First-principles data

crystal & system & method & remark & result \\
\hline
acid hydrolysis of the Si–Br bond in Si(SiH$_3$)$_3$–Br (a cluster model of halogen-etched silicon) by H$_3$O⁺ in aqueous solution & plus 4 explicit H2O, etchant conc. 1 M, proceeding associatively & r²SCAN-D4/SMD//B3LYP-D4 & this method missed its lab check; no saddle was found, so a constrained structure stands in for it; probably too high, as the hydronium must stay beside the bond & activation free energy from the separated reactants to the first transition state (Si–O bond formation) at 25 °C 53.4 kJ mol⁻¹ \\
the aqueous cleavage of the Si-O bond of Si(CH2Cl)(CH3)2-OSiH3 (a cluster model of a silylated oxide or low-k film) by HF & 3 further explicit waters, etchant at 1 mol/L, associative path & LC-ωPBE-D3(BJ)/SMD//B3LYP-D4 & this method missed its lab check; in ωB97M-V/SMD it lies below a neighboring minimum, so is no barrier from that side & ΔG(separated reactants → TS1) for Si-F formation with 2 H transfers at 25 °C 103.1 kJ mol⁻¹; G$_{rel}$ of the second TS (Si–O bond rupture with 2 H transfers, 25 °C, isolated reactants = 0) 98.7 kJ mol⁻¹ \\
reaction in which Br$_2$ in water oxidizes the gallium–nitrogen bond of the GaN model cluster GaCl$_2$(H$_2$O)-NH$_2$ & 1 M etchant, +3 explicit H2O, multi-step oxidation & ωB97M-V/SMD//B3LYP-D4 & this method missed its lab check; no saddle was found, so a constrained structure stands in for it; includes the metal's uptake of water; the metal may hold too few waters & activation free energy from the separated reactants to the first transition state (N–Br bond formation) at 25 °C 87.2 kJ mol⁻¹ \\
the aqueous cleavage of the Si-C bond of SiF3-CH2SiH3 (a cluster model of SiC or SiCO) by OH⁻ with N(CH3)4⁺ & 3 further explicit waters, etchant at 1 mol/L, its parts already together, associative path & ωB97M-V/C-PCM//B3LYP-D4 & this method missed its lab check; no saddle was found, so a constrained structure stands in for it & Gibbs free energy of the first transition state (Si-O bond formation and H transfer) relative to the separated reactants at 25 °C 38.0 kJ mol⁻¹ \\
the aqueous cleavage of the Si-C bond of SiF3-CH2OH (a cluster model of a low-k film, as made or after a plasma) by F⁻ & 3 further explicit waters, etchant at 1 mol/L, associative path & DLPNO-CCSD(T)/CBS//B3LYP-D4 plus ωB97M-V/SMD solvation & this method missed its lab check; no saddle was found, so a constrained structure stands in for it & activation free energy from the separated reactants to the first transition state (Si–F bond formation) at 25 °C 30.7 kJ mol⁻¹ \\
F⁻ attack with NH$_4$⁺ on the Ge-Ge bond of Ge(GeH$_3$)$_3$-GeH$_3$ in aqueous solution (germanium cluster model) & with 3 extra waters treated explicitly, 1 mol L⁻¹ preassembled etchant, direct pathway involving no adduct & r²SCAN-D4/SMD//B3LYP-D4 & this method missed its lab check; no saddle was found, so a constrained structure stands in for it & ΔG‡ of the first step (concerted Ge–F formation and Ge–Ge cleavage) measured from the separated reactants at 25 °C 154.8 kJ mol⁻¹ \\
Ge–Si bond oxidation reaction between GeH(OH)$_2$-SiH$_3$ (cluster representation of SiGe) and the aqueous H$_2$O$_2$/HCl system & 1 mol dm⁻³ preassociated etchant, 3 further water molecules treated explicitly, oxidation in more than one elementary step & PBE0-D3(BJ)/SMD//B3LYP-D4 & this method missed its lab check; in ωB97M-V/SMD it lies below a neighboring minimum, so is no barrier from that side & ΔG(separated reactants → TS1) for Si-O formation with 2 H transfers at 25 °C 47.5 kJ mol⁻¹ \\
oxidation of the Ge–H bond in the Ge cluster model Ge(GeH$_3$)F$_2$-H by peracetic acid in aqueous solution & 1 M etchant, +3 explicit H2O, multi-step oxidation & r²SCAN-D4/SMD//B3LYP-D4 & this method missed its lab check; in ωB97M-V/SMD it lies below a neighboring minimum, so is no barrier from that side & Gibbs free energy of the first transition state (Ge-O bond formation and H transfer) relative to the separated reactants at 25 °C 23.2 kJ mol⁻¹ \\
HCl attack on Ge(OH)$_3$-Cl with Ge–Cl cleavage in water & 3 additional explicit water molecules, 1 M preassociated etchant, associative pathway & PBE0-D3(BJ)/SMD//B3LYP-D4 & this method missed its lab check; in ωB97M-V/SMD it lies below a neighboring minimum, so is no barrier from that side & activation free energy from the separated reactants to the first transition state (Ge–Cl bond formation) at 25 °C 21.1 kJ mol⁻¹; ΔG‡(TS2) with respect to the separated reactants for Ge–Cl bond scission at 25 °C 21.2 kJ mol⁻¹ \\
aqueous-phase reaction of H$_3$PO$_4$, aided by H$_3$O⁺, with the silicon nitride model compound Si(NH$_2$)$_2$F-NHSiH$_3$ to break the Si–N bond & 3 additional explicit water molecules, 1 M preassociated etchant, associative pathway & ωB97M-V/C-PCM//B3LYP-D4 & this method missed its lab check; in ωB97M-V/SMD it lies below a neighboring minimum, so is no barrier from that side & activation free energy from the separated reactants to the first transition state (Si–O bond formation) at 25 °C -2.6 kJ mol⁻¹; Gibbs free energy of TS5 (H transfer) relative to the separated reactants at 25 °C -111.5 kJ mol⁻¹ \\
Ga–As bond cleavage in GaCl$_2$(H$_2$O)-AsH$_2$ (a cluster model of GaAs) by HBr in aqueous solution & route starting with metal binding of the new group, in 1 M pre-associated etchant with 3 extra explicit solvent waters & LC-ωPBE-D3(BJ)/SMD//B3LYP-D4 & this method missed its lab check; includes the metal's uptake of water; the metal may hold too few waters & first-step Gibbs energy barrier relative to the infinitely separated reactants (Ga–Br bond making, Ga–O bond breaking and H transfer, 25 °C) 38.4 kJ mol⁻¹; Gibbs free energy of the first intermediate (bond intact, new non-water ligand on the metal) relative to the separated reactants at 25 °C -12.4 kJ mol⁻¹; Gibbs energy ΔG of transition state 2 (transfer of hydrogen) relative to the infinitely separated reactants at 25 °C 21.4 kJ mol⁻¹ \\
Ti–O bond cleavage in Ti(OH)$_3$-OTi(OH)$_3$ (a cluster model of TiO$_2$) by Cl⁻ in aqueous solution & pathway with the entering group first bound to the metal, at 1 M etchant with 3 more explicit waters & r²SCAN-D4/SMD//B3LYP-D4 & this method missed its lab check; includes the metal's uptake of water; the metal may hold too few waters; forms with a further bridge, which can be much lower, were left out & activation free energy from the separated reactants to the first transition state (Ti–Cl bond formation) at 25 °C 52.8 kJ mol⁻¹; ΔG‡(TS2) with respect to the separated reactants for Ti–O bond scission at 25 °C 36.8 kJ mol⁻¹; Gibbs free energy of the product complex relative to the separated reactants at 25 °C 39.3 kJ mol⁻¹ \\